DFT results

When Ag-site Li (next to 9 Ag and 1 Sc) in ScAg5 (P4/mmm, no. 123) (1 out of 20) is calculated with PET-OMAD-S (machine-learned potential), the substitutional energy is -0.37 eV.
We ran r²SCAN+D3(BJ) on O-site As (site 4 of 4) in La2ZnO4 (P-1, no. 2) (1 out of 16) and found that its substitutional energy is 4.24 eV.
We ran vdW-DF3-opt2 on Li substituting for Ge (site 2 of 2) in ScGe2BiSe5 (P3m1) (1 in 8) (remark: doubtful: it includes the strain energy of another functional's geometry) and found that its substitutional energy is -1.44 eV.
When Ca-site La in CaSc2In3 (P4/mmm, no. 123) (1 out of 4) is calculated with PET-MAD-S 1.6 (machine-learned potential), the substitutional energy is -0.22 eV.
When Cu-site Zn (site 2 of 2) in Cu3TaSe2Te2 (Cmm2, no. 35) (1 out of 12) is calculated with PET-OMAD-S (machine-learned potential), the substitutional energy is -0.18 eV.
When Mn-site Mo in MnAu2 (Pnma, no. 62) (1 out of 8) is calculated with AM05 (remark: doubtful: it includes the strain energy of another functional's geometry), the substitutional energy is 0.95 eV.
We ran PBEsol on Cl substituting for Se (site 1 of 2) in Hg2Zn2SeTe3 (Pm) (1 in 4) (remark: doubtful) and found that its substitutional energy is 0.10 eV.
We ran PBEsol on Ta-site Hf (site 4 of 4) in Ta4Cr2C3 (P3m1, no. 156) (1 out of 16) and found that its substitutional energy is 0.23 eV.
We ran LDA on Te-site Se (site 5 of 5) in MgCd4Te5 (R3m, no. 160) (1 out of 20) (remark: doubtful: it includes the strain energy of another functional's geometry) and found that its substitutional energy is -0.37 eV.
When Te-site Bi in Mg2CdHgTe4 (I-4, no. 82) (1 out of 16) is calculated with PBEsol+D3 (remark: doubtful: it includes the strain energy of another functional's geometry), the substitutional energy is 2.02 eV.
We ran LDA on S-site P (next to 3 Bi) in Bi3SbS3Te3 (Cm, no. 8) (1 out of 9) and found that its substitutional energy is 1.48 eV.
When In substituting for Mo (site 2 of 2) in ZrWMo2S8 (P3m1) (1 in 8) is calculated with r2SCAN (remark: doubtful: it includes the strain energy of another functional's geometry), the substitutional energy is 4.64 eV.
We ran HSE06 on Mg substituting for Ni in B2 NiAl (Pm-3m) (1 in 16) and found that its substitutional energy is 2.12 eV.
We ran r²SCAN+D3(BJ)-ATM on Ge-site Bi in wurtz-stannite Ag2CdGeS4 (1 out of 4) and found that its substitutional energy is 1.61 eV.
We ran rVV10 on W-site Sc (site 3 of 3) in W3MoS2Te6 (Pmm2, no. 25) (1 out of 6) and found that its substitutional energy is -1.13 eV.
We ran SevenNet-0 (machine-learned potential) on As-site Bi in Zr3Ti3SiAs2 (P31m, no. 157) (1 out of 6) and found that its substitutional energy is 1.89 eV.
When Y substituting for La in LaPd2Sb2 (Cmme) (1 in 6) is calculated with PBEsol, the substitutional energy is 0.85 eV.
We ran PBEsol on Y-site Zr in YRh2PtB (P2/m, no. 10) (1 out of 6) and found that its substitutional energy is 0.75 eV.
When Mo substituting for Zr in Mg3ZrCu4 (R-3m) (1 in 4) is calculated with HSE06 (remark: doubtful: it includes the strain energy of another functional's geometry), the substitutional energy is 1.88 eV.
We ran HSE06 on Sb substituting for S (site 3 of 3) in MgCdSSe (P3m1) (1 in 9) and found that its substitutional energy is 3.49 eV.
When Sn substituting for Al in InGaAl2N4 (I-42m) (1 in 8) is calculated with SOGGA (remark: doubtful: it includes the strain energy of another functional's geometry), the substitutional energy is 3.94 eV.
We ran PBEsol on Se-site S in Sr2Mn2OSe2F2 (I4/mmm, no. 139) (1 out of 8) and found that its substitutional energy is -0.25 eV.
We ran r²SCAN+D3(BJ) on Bi-site Si (next to 3 S and 3 Te) in Bi3Sb3S4Te5 (P1, no. 1) (1 out of 6) (remark: doubtful) and found that its substitutional energy is 0.44 eV.
We ran PBEsol on Au substituting for Si in Nb3Si2 (P4/mbm) (1 in 12) and found that its substitutional energy is 1.28 eV.
We ran r²SCAN+SOC on Na substituting for Pb (next to 6 Te) in Pb7S2Te5 (P-1) (1 in 14) (remark: doubtful: it includes the strain energy of another functional's geometry) and found that its substitutional energy is -0.75 eV.
We ran r2SCAN on Sb-site As (8-fold site) in NaInSb (P1, no. 1) (1 out of 12) and found that its substitutional energy is -0.21 eV.
We ran r²SCAN+rVV10 on Ni-site Mn in ScNi4Ga (F-43m, no. 216) (1 out of 16) and found that its substitutional energy is 0.13 eV.
When S-site P (site 5 of 7) in Ta2W2S7Te (P3m1, no. 156) (1 out of 21) is calculated with rVV10, the substitutional energy is 2.08 eV.
We ran HSE06 on Au-site Mg in BaLaAuTe3 (Cmcm, no. 63) (1 out of 6) (remark: doubtful: it includes the strain energy of another functional's geometry) and found that its substitutional energy is -0.32 eV.
When Ge-site Mn (site 1 of 2) in Pd2Ge (P31m, no. 157) (1 out of 9) is calculated with OFR2 (remark: doubtful: it includes the strain energy of another functional's geometry), the substitutional energy is 1.67 eV.
We ran LDA on Se-site P (next to 4 Hg) in Hg2ZnSe3 (P3m1, no. 156) (1 out of 12) (remark: doubtful: it includes the strain energy of another functional's geometry) and found that its substitutional energy is 1.00 eV.
We ran r2SCAN on Te-site Br (2-fold site) in Al5Sb3Te3 (Pm, no. 6) (1 out of 9) (remark: doubtful) and found that its substitutional energy is 0.14 eV.